First-principles data

compound & system & theory & remark & work function [eV] \\
\hline
TiSSe & sheet, two layers, turned 180°, S over Ti & PBE+D3(BJ) & doubtful & 5.41 \\